Calculations on monoclinic WO2 (P21/c) with r2SCAN meta-GGA yield a modulus of elasticity in shear of 141 GPa and a Young's modulus E of 367 GPa.